DFT results

1. ordered YTe0.5S0.5 (P6_3/mmc): PBEsol lowest optical phonon at the zone centre (negative if imaginary) 78.13 cm⁻¹